Computed values

| compound | space group | case | functional | remark | result |
|---|---|---|---|---|---|
| CdSbS$_2$Cl | Pnma | Cl monovacancy (VCl), in the growth limit that most favours this defect | r²SCAN with HSE06 band edges | further charges may be stable | E$_f$(q = +1, E$_F$ = E$_{VBM}$) -0.66 eV; E$_f$(q = -1, E$_F$ = E$_{VBM}$) 2.93 eV |
| Na2UO2(P2O7) | Pna21 | N on O's site, site 4a at 0.04 0.53 0.78 | HSE | - | charge-state transition level (0/-) referenced to the VBM 2.11 eV; charge-state transition level (0/-) under the CBM 2.20 eV |